Relaxed structures from a DFT study of interstitial O near the interface of amorphous HfO2 on amorphous In2O3

They can include metastable forms and reference structures, such as a clean host or a free molecule. Learned potentials proposed many of the starting structures, and made any amorphous part.

A periodic cell (Hf80In104O317, charge -2), relaxed in HSE06:
501
Lattice="11 11 0 -11 11 0 0 0 26.2338" pbc="T T T"
O -0.124 20.514 0.027
O -0.116 9.511 0.061
Hf 7.719 8.162 0.24
Hf -5.461 5.537 0.338
O -1.488 7.197 0.324
Hf -3.285 8.147 0.259
O -5.224 9.491 0.309
O 5.822 9.488 0.265
O -1.483 18.191 0.302
O 0.001 4.565 0.393
Hf 5.534 5.552 0.351
O -0.01 15.536 0.399
In 1.786 5.712 0.603
O 3.858 6.518 0.584
In -1.161 11.247 0.637
In 9.834 11.253 0.615
O 1.064 11.844 0.596
O -9.947 11.873 0.563
In 1.769 16.686 0.596
O 3.841 17.477 0.552
O -3.259 11.854 0.748
O 7.737 11.873 0.728
O 2.724 3.693 1.006
O 2.708 14.682 0.998
O -8.267 9.716 1.1
O 2.79 9.691 1.144
In 0.763 2.921 1.418
In -6.764 8.333 1.386
In -5.265 11.372 1.417
In 5.733 11.374 1.378
In 0.76 13.904 1.443
In 4.337 8.346 1.483
O -4.512 7.157 1.635
O -7.216 12.297 1.623
O 3.783 12.297 1.597
O 6.485 7.217 1.671
O -2.359 9.349 1.723
O 8.655 9.349 1.699
O -1.09 1.973 1.893
In -0.291 8.344 1.949
O -1.091 12.959 1.927
In -0.288 19.331 1.916
In -3.038 13.879 2.048
In 7.944 13.857 2.022
O 1.469 7.226 2.117
O 5.574 15.636 2.107
O -5.428 15.662 2.123
O 1.479 18.225 2.09
In -8.887 11.167 2.451
In 2.126 11.157 2.478
O 6.108 13.042 2.622
O -4.875 13.066 2.622
In -6.79 14.104 2.693
In 4.188 14.113 2.679
O 0.997 4.721 2.87
O 0.998 15.732 2.893
O -2.702 4.714 2.981
O -2.7 15.748 2.978
O 0.232 10.154 3.122
O 0.235 21.146 3.074
O 5.641 10.186 3.178
O 1.35 1.947 3.284
O -5.326 10.252 3.272
O 1.358 12.947 3.31
In -4.405 5.929 3.42
O -6.807 7.631 3.364
O 4.222 7.602 3.449
In -3.502 9.236 3.402
In 7.471 9.191 3.353
In -4.414 16.924 3.451
In -0.825 5.331 3.613
In -0.829 16.323 3.647
In 2.377 6.481 3.804
O -0.974 7.425 3.757
In 2.365 17.469 3.792
O -0.956 18.425 3.756
In -0.714 1.45 3.919
In -0.712 12.439 3.958
O -2.745 13.037 4.107
O 8.256 13.011 4.068
O 3.485 4.539 4.162
O 3.473 15.583 4.153
O -3.8 7.579 4.482
O 7.207 7.568 4.506
O -8.312 10.564 4.499
O 2.68 10.563 4.519
In 6.316 11.974 4.527
In 1.584 3.613 4.633
In -4.649 11.994 4.564
O -6.637 13.047 4.635
O 4.286 13.101 4.596
In 1.589 14.613 4.661
O -0.558 3.423 4.778
O -0.556 14.42 4.776
In -6.768 9.079 4.874
In 4.256 9.096 4.949
O 7.907 10.464 4.9
O -3.095 10.479 4.99
In 0.817 20.577 5.036
In 0.821 9.608 5.107
O 2.272 8.051 5.34
O 2.25 19.033 5.31
O -4.591 5.035 5.372
O -4.576 16.018 5.41
In -2.719 3.565 5.487
O 1.234 5.595 5.512
O -1.797 5.457 5.644
In -2.676 14.56 5.579
O 1.26 16.578 5.576
O -0.292 0.434 5.654
In -2.021 7.485 5.666
O -0.307 11.452 5.714
O -1.751 16.459 5.711
In -2.02 18.481 5.661
In -6.207 14.75 5.805
In 4.788 14.765 5.786
O 5.111 10.851 6.043
In -7.788 11.889 6.108
In 3.199 11.915 6.103
O -5.902 10.739 6.168
O -4.316 13.402 6.216
O 6.653 13.427 6.154
O 1.806 2.499 6.365
O 1.793 13.542 6.438
O -0.618 19.86 6.444
O -0.639 8.869 6.476
O -6.34 7.965 6.643
In 9.009 10.509 6.613
O 4.744 8.053 6.721
In -2.001 10.513 6.713
In -0.277 4.854 6.96
In 2.581 6.685 6.967
In -0.207 15.875 7.045
In 2.614 17.696 6.996
In -4.974 6.349 7.114
In 6.025 6.356 7.132
O 4.169 5.265 7.163
O -3.402 7.835 7.191
O 7.647 7.836 7.246
O 4.199 16.245 7.2
O -1.405 3.025 7.37
O -6.798 13.379 7.439
O 4.216 13.382 7.414
O -1.346 14.039 7.411
In 0.338 1.519 7.478
O -9.096 10.86 7.558
O 1.891 10.87 7.559
In 0.351 12.509 7.562
In 5.968 12.296 7.733
In -5.018 12.344 7.826
In -5.271 9.331 7.909
O 1.551 4.92 8.037
O 7.438 10.768 7.977
In 5.873 9.241 8.145
O -3.606 10.742 8.096
O 1.616 15.978 8.141
O -0.972 6.387 8.243
O -0.85 17.382 8.344
O -0.861 11.03 8.432
O 10.158 11.02 8.355
O 1.627 7.604 8.512
O -3.631 16.049 8.535
In 2.96 3.576 8.583
O -3.761 5.109 8.586
In 2.951 14.523 8.561
O 1.709 18.642 8.58
In 0.381 20.195 8.571
In 0.343 9.195 8.657
O 4.676 10.904 8.859
O -6.313 10.954 8.973
In -2.754 7.094 9.095
O 5.945 7.373 9.133
O -5.026 7.657 9.137
In -2.673 18.025 9.095
O 1.505 2.091 9.289
In -2.355 3.379 9.276
In -2.257 14.387 9.334
O 1.555 13.057 9.386
O 6.611 13.294 9.496
O -4.394 13.357 9.543
In 0.657 5.957 9.601
In 2.657 11.191 9.581
In -8.346 11.283 9.56
O -1.511 8.83 9.724
O -1.406 19.777 9.682
In 0.748 16.983 9.754
O -0.581 4.226 9.852
In 8.652 10.689 9.932
O -0.456 15.2 9.891
O 4.131 4.202 10.105
In -2.42 10.744 10.073
In 6.013 15.397 10.146
In -4.889 15.491 10.123
O 4.03 15.116 10.185
O 1.437 9.781 10.427
O 6.646 9.785 10.365
O -9.618 9.914 10.408
O -1.725 12.694 10.613
O 9.294 12.683 10.568
In 5.662 11.622 10.69
In -5.456 11.894 10.79
O -4.41 10.039 10.85
In 0.325 2.753 10.974
In 0.468 13.873 11.143
O -3.085 7.199 11.21
In -5.325 7.922 11.189
In 5.712 7.857 11.176
O 3.729 11.944 11.236
O -3.107 15.193 11.24
O -3.04 18.18 11.17
O -3.195 4.134 11.256
O 1.714 4.612 11.283
O 0.348 7.064 11.268
O 3.588 7.353 11.33
O -7.431 12.168 11.263
O 3.579 18.374 11.274
O 0.458 18.132 11.449
O 1.659 15.783 11.519
O -5.265 5.809 11.709
O 5.787 5.793 11.758
In -1.349 8.201 11.811
In -1.322 19.194 11.813
In 3.673 5.341 11.912
In 1.997 19.549 11.852
In 1.917 8.38 12.01
O 8.947 10.173 12.036
In 3.653 16.364 11.968
O -2.135 10.155 12.25
O 6.741 11.971 12.364
In 8.233 13.448 12.362
In -2.671 13.521 12.391
O -4.359 12.279 12.457
O 0.942 1.473 12.647
O -0.725 3.575 12.708
In 0.331 5.371 12.709
In -3.33 5.712 12.735
O 1.225 12.793 12.785
O -0.759 14.65 12.817
In -3.265 16.726 12.752
In 3.281 13.022 12.919
In -7.958 13.232 13
In 0.241 16.496 13.025
O 5.845 8.699 13.106
In -4.061 10.339 13.126
O -6.542 14.684 13.066
O 4.39 14.687 13.122
O -5.211 8.641 13.188
O 0.131 8.933 13.212
In 10.469 10.954 13.253
O 0.173 20.047 13.288
O -1.415 6.562 13.351
In 7.228 10.203 13.376
O -1.487 17.746 13.411
O -7.912 9.077 13.526
O 3.137 9.149 13.534
O 1.443 6.709 13.836
In -0.926 10.59 13.918
O 9.244 12.473 13.928
O 1.678 3.822 14.024
O -1.686 12.549 13.984
O 7.117 14.378 14.042
O -3.76 14.525 14.088
O 4.117 6.043 14.173
O 3.998 17.078 14.194
O 1.425 15.151 14.326
Hf 0.148 2.618 14.454
O -7.311 11.991 14.526
Hf 0.191 13.608 14.548
O -4.209 5.929 14.586
O 3.72 11.963 14.619
O -4.186 17.008 14.581
Hf 4.494 8.076 14.655
O 8.728 9.302 14.73
O 0.829 17.595 14.743
Hf -6.523 8.091 14.753
In 2.227 10.415 14.833
In -8.751 10.464 14.773
Hf 5.391 15.322 14.813
Hf -5.604 15.367 14.752
Hf -0.338 7.518 14.933
O 0.534 0.614 15.122
O -1.934 9.112 15.052
O -4.002 11.302 15.097
O 0.521 11.502 15.109
O 6.901 11.371 15.173
Hf -0.54 19.066 15.156
O -1.385 3.572 15.313
Hf 2.381 5.526 15.422
Hf 2.414 16.533 15.539
Hf -3.036 13.257 15.551
Hf 7.952 13.294 15.582
O -1.293 14.637 15.609
O 0.314 5.669 15.715
O 1.048 8.761 15.723
O 1.18 19.953 15.743
O 6.111 8.399 15.792
O 3.571 3.887 15.853
O -4.898 8.348 15.866
O 3.569 14.857 15.909
O -7.171 9.79 16.062
O 3.821 9.76 16.108
O 3.266 7.229 16.199
Hf 4.949 11.637 16.221
Hf -6.062 11.652 16.169
O -5.087 13.607 16.195
O -1.858 6.552 16.297
O 5.957 13.624 16.29
O -1.744 17.564 16.279
O 3.292 18.246 16.337
Hf -3.846 17.862 16.421
Hf -3.857 6.838 16.509
Hf 8.115 10.143 16.535
O -1.81 11.952 16.532
O 0.973 13.422 16.546
O 0.771 2.668 16.569
Hf -2.788 10.145 16.637
O 9.14 11.92 16.602
O -5.333 5.341 16.653
O -5.297 16.377 16.677
Hf -1.106 4.774 16.875
O -0.956 20.41 16.931
Hf -1.584 15.744 17.235
O -2.846 3.574 17.264
Hf 2.278 8.575 17.325
Hf 0.104 0.881 17.365
O -0.816 9.859 17.408
O -4.786 10.694 17.402
O -2.974 14.278 17.415
O 1.743 16.081 17.384
Hf 2.273 19.62 17.382
O 2.037 5.149 17.483
O 6.257 10.713 17.498
Hf 0.104 11.751 17.466
Hf 2.602 3.21 17.62
O -7.356 12.202 17.563
Hf 2.6 14.133 17.628
O 7.811 8.409 17.739
O 3.743 12.229 17.678
O -3.066 8.461 17.813
O 1.696 10.493 17.784
O -9.521 10.491 17.918
Hf -4.754 15.026 17.977
Hf 6.324 15.088 18.013
O 0.677 18.539 18.123
O 0.694 7.506 18.158
O -3.351 16.642 18.228
O -3.664 5.846 18.367
O 4.434 14.559 18.541
O -6.585 14.448 18.554
O -0.302 4.524 18.716
O 8.493 10.405 18.82
O -0.393 15.467 18.764
Hf -1.046 19.649 18.835
O 1.493 1.772 18.872
Hf -0.956 8.581 18.942
O -2.723 10.642 18.865
O -0.908 1.589 19.034
O 1.515 12.674 18.969
Hf 6.593 9.665 19.132
Hf -4.49 9.772 19.138
O -0.903 12.583 19.078
O 3.147 9.004 19.188
O -7.805 9.138 19.195
Hf 1.211 16.85 19.337
Hf 1.271 5.852 19.367
O 5.842 7.842 19.391
Hf 2.955 11.148 19.359
Hf -8.097 11.242 19.363
O -5.183 7.947 19.478
O 2.144 14.914 19.625
O 3.119 17.352 19.569
O 2.141 3.909 19.683
O 3.217 6.23 19.729
O -6.046 10.89 19.869
O -1.967 18.239 19.907
O -2.001 7.24 20.011
O 4.967 10.653 19.953
Hf 0.221 3.006 20.099
Hf 0.257 13.953 20.125
O -4.865 15.507 20.066
O 6.154 15.432 20.17
Hf -3.853 17.411 20.211
Hf -3.902 6.445 20.277
O -0.55 9.943 20.335
O -0.507 20.934 20.276
Hf 8.961 11.615 20.431
Hf -7.002 7.733 20.522
Hf -2.078 11.649 20.461
Hf 4.118 14.66 20.509
Hf -6.92 14.756 20.521
O 0.455 7.506 20.621
Hf 4.041 7.723 20.552
O 7.21 12.796 20.606
O 0.472 18.474 20.629
O -3.797 12.857 20.672
O 3.721 12.694 20.758
O -7.368 12.777 20.82
O 7.217 10.241 21.061
O -3.898 10.273 21.128
O 0.279 4.957 21.175
O -9.077 10.788 21.202
O 1.945 10.752 21.21
O 0.293 15.942 21.159
O -1.408 2.499 21.328
O -2.582 5.164 21.349
O -2.569 16.16 21.305
O -1.388 13.508 21.368
O 5.498 6.68 21.537
Hf -5.396 11.839 21.544
Hf 5.644 11.769 21.546
O -5.586 6.693 21.552
Hf 0.841 20.131 21.748
Hf 0.843 9.129 21.788
Hf 7.42 14.515 21.834
Hf -1.097 17.562 21.838
Hf -1.117 6.56 21.86
Hf -3.559 14.532 21.88
O 1.079 2.508 21.987
O 3.193 4.743 22.027
O 1.125 13.491 21.981
O 3.214 15.706 21.973
O -3.184 18.596 22.032
O -3.226 7.62 22.105
O 2.774 8.102 22.073
O 2.756 19.112 22.063
O 5.377 13.83 22.19
O -5.64 13.915 22.16
O -1.719 11.147 22.423
O 9.332 11.136 22.38
O -0.995 8.541 22.691
O 4.264 10.948 22.749
O -6.741 10.968 22.742
O -0.989 19.537 22.658
Hf -8.519 12.12 22.799
Hf 2.486 12.08 22.814
Hf -2.987 9.58 22.923
Hf 8.055 9.569 22.89
Hf 1.32 4.48 23.011
Hf 1.326 15.464 22.985
O -4.568 4.813 23.206
O 0.701 6.498 23.169
O -4.537 15.81 23.242
O 0.668 17.483 23.169
Hf -0.759 1.807 23.263
Hf -0.759 12.788 23.288
Hf -4.586 6.841 23.413
Hf 6.474 6.83 23.398
O -2.781 2.782 23.509
O 6.793 11.322 23.516
O -2.783 13.79 23.54
O 6.155 8.857 23.632
O -4.227 11.341 23.589
Hf -6.567 15.418 23.645
Hf 4.425 15.4 23.627
O -4.874 8.867 23.695
O -10.168 11.61 23.801
O 0.825 11.595 23.786
O -7.994 13.841 23.841
O 3.01 13.818 23.831
O 1.146 9.045 23.872
O -1.746 17.27 23.932
O 1.126 20.04 23.852
O -0.234 3.661 23.996
O -1.703 6.277 23.959
O 4.554 6.456 24.005
Hf 2.603 7.318 24.031
O -0.226 14.66 23.981
O 4.521 17.446 24.025
Hf 2.588 18.322 24.025
O 2.49 5.241 24.524
Hf 5.021 10.31 24.549
O 2.483 16.226 24.482
Hf -5.99 10.344 24.566
Hf -0.542 7.892 24.726
Hf -0.54 18.874 24.709
O -2.433 9.028 24.844
O 8.57 9.012 24.812
O -7.516 8.95 24.924
O 3.512 8.937 24.925
O 3.136 11.446 24.887
O -7.853 11.476 24.878
O -1.606 12.147 25.045
O 9.379 12.122 25.007
Hf -3.546 12.759 25.125
Hf 7.454 12.762 25.085
In -1.576 4.708 25.317
In -1.575 15.698 25.306
O -4.12 6.578 25.428
O -4.125 17.59 25.445
Hf -9.24 10.158 25.535
O -6.024 14.93 25.546
O 4.973 14.91 25.53
O 1.258 7.356 25.628
Hf 1.796 10.104 25.594
O 5.496 12.14 25.579
O -5.512 12.163 25.629
O 1.239 18.317 25.609
In -7.439 13.27 25.899
In 3.557 13.256 25.884
O -3.118 3.569 26.178
O -3.112 14.573 26.201
